transition-state theory on r2SCAN+rVV10 gives the reaction toluidine → C7H8N* + H* (by N-H scission, opening one of the surface's Si-O bonds; toluidine = p-toluidine) on methyl-functionalized amorphous SiO2 (model of SiOCH) with 2.8 Si-CH3/nm² and 1.4 OH/nm² (1.45 nm² cell, gas at 10 Pa) (remark: this method missed its lab check on sticking probabilities; one patch of a glass that a learned potential made; the slab may have a lower form; with estimated vibrations) a log10(A / s⁻¹) for the reaction from the adsorbed state at 250 °C of 12.0 and a log10 of the rate constant from the adsorbed state in s⁻¹ at 250 °C of -5.3. transition-state theory on r2SCAN+rVV10 predicts that the reaction HfCp2Cl2 → Hf(C5H5)2Cl* + Cl* (HfCp2Cl2 = dichlorobis(cyclopentadienyl)hafnium) at a full inhibitor layer of bis(dimethylamino)dimethylsilane (bound by SiMe2(NMe2)2 → SiC6H17N2* + ½ H2; 1.9 per nm²) on bare (0001) face of ruthenium (1.57 nm² cell, gas at 10 Pa) (remark: not checked against measurements; an unconfirmed saddle; its electronic state is in doubt; the inhibitors move aside, over an unknown barrier; with estimated vibrations) has a log10(A / s⁻¹) for the reaction from the adsorbed state at 250 °C of 11.6 and a log10 of the rate constant from the adsorbed state in s⁻¹ at 250 °C of 2.7. transition-state theory on r2SCAN+rVV10 predicts that the reaction [C2H3O2]* + MoO2(acac)2 → acac* + [C2H3O2]MoO2(acac) (MoO2(acac)2 = bis(acetylacetonato)dioxomolybdenum) at a full inhibitor layer of acetic acid (bound by AcOH + NH2* → C2H3O2* + NH3; 4.3 per nm²) on a-Si3N4 with 4.3 NH2/nm² and 4.3 NH/nm² (1.16 nm² cell, gas at 10 Pa) (remark: not checked against measurements; a higher saddle may lie on the way; from a constrained structure, not a true saddle; its edge-sharing tetrahedra may be unusually reactive; one patch of a glass that a learned potential made; the slab has a lower form; with estimated vibrations) has a log10(A / s⁻¹) for the reaction from the adsorbed state at 250 °C of 10.4 and a log10 of the rate constant from the adsorbed state in s⁻¹ at 250 °C of -18.1.